DFT results

[r2SCAN meta-GGA] silver cadmium gallium sulfide AgCd₂GaS₄ in I4̄2m, No. 121: formation energy = -0.72 eV/atom
[DD-r2SCANH with spin-orbit coupling] sodium calcium bismuth oxide Na₃Ca₂BiO₆ in Fddd, No. 70: computed band gap = 4.61 eV
[r2SCAN meta-GGA] magnesium ruthenium oxide MgRu₂O₆ in P3̄1m, No. 162: largest atomic moment = 1.46 μB, magnetisation = 0.00 T, lead of parallel spins over the best other order = -60 meV per magnetic atom
[r2SCAN meta-GGA] Al₈C₃N₄ in R3̄m, No. 166: magnetic moment = 0.00 μB/atom
[r2SCAN0] magnesium chromium oxide Mg₃₁CrO₃₂ in P4/mmm, No. 123: density = 3.74 g/cm³, energy above competing phases = 12 meV/atom
[DD-RSH-CAM] gallium aluminum nitride Ga₃AlN₄ in Pm, No. 6: computed band gap by DD-RSH-CAM = 4.31 eV [measured: Al0.25Ga0.75N (alloy): optical gap 4.2 eV (film, nanostructure, 10 K, approximate absorption edge, waveguide layer in GaN quantum dot heterostructure, photoluminescence excitation)]
[the study of a defect in DD-RSH-CAM (with r2SCAN+rVV10's lattice and size correction)] InGeSe₃ in P3̄1m, No. 162, Cu in an interstitial position (Cuᵢ): defect's deepest level by DD-RSH-CAM, from the nearer band edge = 0.45 eV
[r2SCANh] Ba₁₆Te₇SO₄₀ in P1̄, No. 2: computed band gap = 3.76 eV
[r2SCAN meta-GGA] intermetallic CaMgAu in Pnma, No. 62: density = 6.15 g/cm³, energy above competing phases = -46 meV/atom, cohesive energy = 3.09 eV/atom, states at Fermi level = 0.47 per eV per atom
[r2SCAN, against HSE06's band edges] Be₂SnSiAs₄ in I4̄, No. 82, Ti at the Sn position (TiSn): defect's acceptor level, above the valence-band top = 0.91 eV, defect's deepest level, from the nearer band edge = 0.40 eV
[the study of adsorption in HSE06+D4 (starting from r2SCAN+rVV10's structures)] copper magnesium tin telluride Cu₂MgSnTe₄ in I4̄2m, No. 121, (102)-oriented surface, slab: large (remark: at this coverage): adsorption energy of H by HSE06+D4 = 0.06 eV
[HSE06 (on a learned potential's structures, which DFT didn't relax again where its forces were small, with any size correction from that potential's own relaxations, and in HSE06's lattice)] pseudobrookite-type Ga₂TiO₅ (remark: here with no correction for the supercell's size): migration barrier for interstitial Cu along the easiest path, by HSE06 = 1.114 eV